Simulation summary

Calculations on gaseous CrI (name: chromium monoiodide) with ωB97M-V//ωB97X-D3(BJ) (remark: not checked against measurements; a ground state's spin is unsure; probably a little low, as the bonds to iodine come out too short) yield a VDE (anion) of 1.38 eV.